DFT results

formula; space group; method; remark; E_mix (ref. Pb2Si3Ge5 and Zr2Si3Ge5, both I-4m2) [meV atom⁻¹]
ZrPbSi3Ge5; Imm2; MACE-MPA-0 (machine-learned potential); doubtful: the cell and its end members may not have kept one structure; 4.290